| Formula | Space group | Theory | Magnetic moment per atom [μB per atom] |
|---|---|---|---|
| Fe2Ni | P-3m1 | WC | 1.90 |